First-principles data

Sr-Mg-Ga-Sn compound SrMgGaSn$_2$ (I$\bar{4}$m2, no. 119), Sn-119 Moessbauer spectrometry / r²SCAN / Sn IS vs. CaSnO$_3$ or SnO$_2$ 2.21 mm/s / QS(Sn) 1.57 mm/s / main component V$_{zz}$ of the EFG tensor at Sn -18.4 ×10²¹ V/m² / EFG asymmetry (Sn) 0.40
CdSnSbAs (R3m), 119Sn Mössbauer spectrum / r²SCAN+rVV10 / Sn IS vs. CaSnO$_3$ or SnO$_2$ 1.96 mm/s / QS(Sn) 0.78 mm/s / main component V$_{zz}$ of the EFG tensor at Sn -9.38 ×10²¹ V/m² / EFG asymmetry (Sn) 0.00
titanium nickel tin antimonide (Ti$_2$Ni$_2$SnSb) (I$\bar{4}$2d, no. 122), Sn-119 Moessbauer spectrometry / r²SCAN / Sn IS vs. CaSnO$_3$ or SnO$_2$ 1.49 mm/s / QS(Sn) 0.06 mm/s / main component V$_{zz}$ of the EFG tensor at Sn -0.70 ×10²¹ V/m² / EFG asymmetry (Sn) 0.00
ordered La$_3$SnTe$_{1.5}$Se$_{0.5}$ (C2/m, no. 12), Sn-119 Moessbauer spectrometry / r²SCAN+rVV10 / Sn IS vs. CaSnO$_3$ or SnO$_2$ 1.98 mm/s / QS(Sn) -0.10 mm/s / main component V$_{zz}$ of the EFG tensor at Sn 1.10 ×10²¹ V/m² / EFG asymmetry (Sn) 0.83
Mg-Ru-Sn compound MgRuSn (I4mm, no. 107), Sn-119 Moessbauer spectrometry / r²SCAN / Sn IS vs. CaSnO$_3$ or SnO$_2$ 1.72 mm/s / QS(Sn) 0.74 mm/s / main component V$_{zz}$ of the EFG tensor at Sn -8.91 ×10²¹ V/m² / EFG asymmetry (Sn) 0.00
Pt5AlSn (P4/mmm), 119Sn Mössbauer spectrum / r²SCAN / Sn IS vs. CaSnO$_3$ or SnO$_2$ 1.38 mm/s / QS(Sn) 0.54 mm/s / main component V$_{zz}$ of the EFG tensor at Sn -6.51 ×10²¹ V/m² / EFG asymmetry (Sn) 0.00
SnCaSiO$_5$ (C2/c, no. 15), Sn-119 Moessbauer spectrometry / r²SCAN / Sn IS vs. CaSnO$_3$ or SnO$_2$ 0.00 mm/s / QS(Sn) 1.52 mm/s / main component V$_{zz}$ of the EFG tensor at Sn -18.3 ×10²¹ V/m² / EFG asymmetry (Sn) 0.12
Mg6PtSn2 (Immm), 119Sn Mössbauer spectrum / r²SCAN / Sn IS vs. CaSnO$_3$ or SnO$_2$ 1.92 mm/s / QS(Sn) 0.59 mm/s / main component V$_{zz}$ of the EFG tensor at Sn -6.78 ×10²¹ V/m² / EFG asymmetry (Sn) 0.59
MnAuSn (F-43m), 119Sn Mössbauer spectrum / r²SCAN / Sn IS vs. CaSnO$_3$ or SnO$_2$ 1.80 mm/s / QS(Sn) 0.00 mm/s
MnSnO4 (I-4m2), 119Sn Mössbauer spectrum / r²SCAN / Sn IS vs. CaSnO$_3$ or SnO$_2$ 0.07 mm/s / QS(Sn) -0.11 mm/s / main component V$_{zz}$ of the EFG tensor at Sn 1.33 ×10²¹ V/m² / EFG asymmetry (Sn) 0.00
C15b SnCu$_4$Mg, Sn-119 Moessbauer spectrometry / r²SCAN / Sn IS vs. CaSnO$_3$ or SnO$_2$ 1.61 mm/s / QS(Sn) 0.00 mm/s
Nb6IrSn (Pm-3), 119Sn Mössbauer spectrum / r²SCAN / Sn IS vs. CaSnO$_3$ or SnO$_2$ 1.44 mm/s / QS(Sn) 0.00 mm/s
Au-Al-Sn compound Au$_6$AlSn (C2/m, no. 12), Sn-119 Moessbauer spectrometry / r²SCAN / Sn IS vs. CaSnO$_3$ or SnO$_2$ 2.57 mm/s / QS(Sn) 0.61 mm/s / main component V$_{zz}$ of the EFG tensor at Sn -7.40 ×10²¹ V/m² / EFG asymmetry (Sn) 0.11
Au4InSn2Bi (I4/mmm), 119Sn Mössbauer spectrum / r²SCAN / Sn IS vs. CaSnO$_3$ or SnO$_2$ 2.45 mm/s / QS(Sn) 0.18 mm/s / main component V$_{zz}$ of the EFG tensor at Sn -2.14 ×10²¹ V/m² / EFG asymmetry (Sn) 0.00
Sn$_2$Ti$_4$CO (P$\bar{3}$m1, no. 164), Sn-119 Moessbauer spectrometry / r²SCAN / Sn IS vs. CaSnO$_3$ or SnO$_2$ 2.02 mm/s / QS(Sn) 2.29 mm/s / main component V$_{zz}$ of the EFG tensor at Sn -27.6 ×10²¹ V/m² / EFG asymmetry (Sn) 0.00
TiSnS4 (C2/m), 119Sn Mössbauer spectrum / r²SCAN+rVV10 / Sn IS vs. CaSnO$_3$ or SnO$_2$ 1.09 mm/s / QS(Sn) -0.48 mm/s / main component V$_{zz}$ of the EFG tensor at Sn 5.77 ×10²¹ V/m² / EFG asymmetry (Sn) 0.09
La-Zn-Sn compound La$_2$Zn$_5$Sn (Cmcm, no. 63), Sn-119 Moessbauer spectrometry / r²SCAN / Sn IS vs. CaSnO$_3$ or SnO$_2$ 1.79 mm/s / QS(Sn) 0.67 mm/s / main component V$_{zz}$ of the EFG tensor at Sn -7.93 ×10²¹ V/m² / EFG asymmetry (Sn) 0.34
copper scandium tin selenide (CuScSnSe$_3$) (C2/m, no. 12), Sn-119 Moessbauer spectrometry / r²SCAN / Sn IS vs. CaSnO$_3$ or SnO$_2$ 3.87 mm/s / QS(Sn) -0.55 mm/s / main component V$_{zz}$ of the EFG tensor at Sn 6.50 ×10²¹ V/m² / EFG asymmetry (Sn) 0.38
plutonium tin hydride (Pu$_3$SnH) (Pm$\bar{3}$m, no. 221), Sn-119 Moessbauer spectrometry / r²SCAN / Sn IS vs. CaSnO$_3$ or SnO$_2$ 1.69 mm/s / QS(Sn) 0.00 mm/s
Ga2SnF8 (P-3m1), 119Sn Mössbauer spectrum / r²SCAN / Sn IS vs. CaSnO$_3$ or SnO$_2$ 4.53 mm/s / QS(Sn) -0.65 mm/s / main component V$_{zz}$ of the EFG tensor at Sn 7.86 ×10²¹ V/m² / EFG asymmetry (Sn) 0.00
sodium indium tin selenide (NaInSnSe$_4$) (I$\bar{4}$, no. 82), Sn-119 Moessbauer spectrometry / r²SCAN+rVV10 / Sn IS vs. CaSnO$_3$ or SnO$_2$ 1.54 mm/s / QS(Sn) -0.75 mm/s / main component V$_{zz}$ of the EFG tensor at Sn 9.04 ×10²¹ V/m² / EFG asymmetry (Sn) 0.00
sodium aluminum tin sulfide (Na$_2$Al$_2$SnS$_6$) (C2/m, no. 12), Sn-119 Moessbauer spectrometry / r²SCAN / Sn IS vs. CaSnO$_3$ or SnO$_2$ 1.03 mm/s / QS(Sn) 0.34 mm/s / main component V$_{zz}$ of the EFG tensor at Sn -4.03 ×10²¹ V/m² / EFG asymmetry (Sn) 0.18
barium tin telluride (Ba$_2$SnTe$_5$) (Pnma, no. 62), Sn-119 Moessbauer spectrometry / r²SCAN+rVV10 / Sn IS vs. CaSnO$_3$ or SnO$_2$ 1.98 mm/s / QS(Sn) 0.97 mm/s / main component V$_{zz}$ of the EFG tensor at Sn -11.7 ×10²¹ V/m² / EFG asymmetry (Sn) 0.18
Pd2RhSn (P4/mmm), 119Sn Mössbauer spectrum / r²SCAN / Sn IS vs. CaSnO$_3$ or SnO$_2$ 1.56 mm/s / QS(Sn) -0.31 mm/s / main component V$_{zz}$ of the EFG tensor at Sn 3.73 ×10²¹ V/m² / EFG asymmetry (Sn) 0.00
LaSnF5 (C2/c), 119Sn Mössbauer spectrum / r²SCAN / Sn IS vs. CaSnO$_3$ or SnO$_2$ 3.38 mm/s / QS(Sn) 1.62 mm/s / main component V$_{zz}$ of the EFG tensor at Sn -19.0 ×10²¹ V/m² / EFG asymmetry (Sn) 0.39
Ni-Sn compound NiSn$_2$ (Fm$\bar{3}$m, no. 225), Sn-119 Moessbauer spectrometry / r²SCAN / Sn IS vs. CaSnO$_3$ or SnO$_2$ 1.98 mm/s / QS(Sn) 0.00 mm/s
ordered Rh$_2$ZnSn$_{0.5}$Si$_{0.5}$ (P4/mmm, no. 123), Sn-119 Moessbauer spectrometry / r²SCAN / Sn IS vs. CaSnO$_3$ or SnO$_2$ 1.22 mm/s / QS(Sn) 0.54 mm/s / main component V$_{zz}$ of the EFG tensor at Sn -6.57 ×10²¹ V/m² / EFG asymmetry (Sn) 0.00
La-Co-Ir-Sn compound La$_6$CoIrSn$_2$ (C2/m, no. 12), Sn-119 Moessbauer spectrometry / r²SCAN / Sn IS vs. CaSnO$_3$ or SnO$_2$ 1.89 mm/s / QS(Sn) -0.27 mm/s / main component V$_{zz}$ of the EFG tensor at Sn 3.23 ×10²¹ V/m² / EFG asymmetry (Sn) 0.11
LiMgAuSn (F-43m), 119Sn Mössbauer spectrum / r²SCAN / Sn IS vs. CaSnO$_3$ or SnO$_2$ 1.81 mm/s / QS(Sn) 0.00 mm/s
V3Sn (Cmcm), 119Sn Mössbauer spectrum / r²SCAN / Sn IS vs. CaSnO$_3$ or SnO$_2$ 1.47 mm/s / QS(Sn) 0.22 mm/s / main component V$_{zz}$ of the EFG tensor at Sn -2.50 ×10²¹ V/m² / EFG asymmetry (Sn) 0.51
Ba-In-Sn compound BaInSn (Imm2, no. 44), Sn-119 Moessbauer spectrometry / r²SCAN / Sn IS vs. CaSnO$_3$ or SnO$_2$ 1.93 mm/s / QS(Sn) 1.34 mm/s / main component V$_{zz}$ of the EFG tensor at Sn -16.1 ×10²¹ V/m² / EFG asymmetry (Sn) 0.20
actinium manganese tin oxide (Ac$_2$MnSnO$_6$) (C2/m, no. 12), Sn-119 Moessbauer spectrometry / r²SCAN / Sn IS vs. CaSnO$_3$ or SnO$_2$ 0.23 mm/s / QS(Sn) 0.12 mm/s / main component V$_{zz}$ of the EFG tensor at Sn -1.44 ×10²¹ V/m² / EFG asymmetry (Sn) 0.45